Simulation summary

We ran WC on ZrSe [P4/nmm] and found that its mean density of states in a window of roughly ±0.4 eV centred on EF is 0.623 states/eV per atom.
When Sr4Sc4InGa3 [I4mm] is calculated with DFT-HSE06, the maximum zone-centre vibrational frequency of the computational cell is 247.9 cm^-1 and the formation energy referenced to the P4/nmm phases of SrScIn and SrScGa is 4.855 meV/atom.
When In3Ga2Sb5 [Cm] is calculated with PET-MAD-S 1.6+D3(BJ) (machine-learned potential), the modulus of rigidity (Hill average) is 23.87 GPa, the Hill Young's modulus EH is 61.00 GPa, the Poisson's ratio (Voigt–Reuss–Hill average) is 0.278, the empirically estimated Vickers hardness is 3.605 GPa, the polycrystalline longitudinal elastic wave velocity vl is 3.692 km/s and the transverse elastic wave velocity in the polycrystal is 2.049 km/s.
We ran DFT-r2SCAN on ordered Hf0.5Ti0.5B2 [Immm] and found that its mean density of states in a window of roughly ±0.2 eV centred on EF is 0.123 states/eV per atom, its intraband plasma frequency ωp (isotropic average) is 4.148 eV and its ⟨ρλ⟩ (orientational average) is 22.32 10⁻¹⁶ Ω m².
We ran DFT-PBEsol on Ta2CrFe [P4/mmm] (remark: without LO-TO splitting) and found that its highest optical phonon frequency at Γ is 302 cm^-1.
We ran DFT-PBEsol on SrAl2S4 [I422] (-0.8% biaxial strain in the (110) plane) and found that its lowest optical-branch frequency at the BZ center (negative for an imaginary mode) is 61.17 cm^-1, its average high-frequency dielectric constant is 4.885 and its isotropically averaged refractive index n(λ → ∞) is 2.210.
We ran OFR2 on La2PtZnSi2 [P-6m2] and found that its mean density of states in a window of roughly ±0.2 eV centred on EF is 0.766 states/eV per atom.
We ran SOGGA on Sc3TiZn4 [P4/mmm] and found that its mean density of states in a window of roughly ±0.2 eV centred on EF is 0.953 states/eV per atom.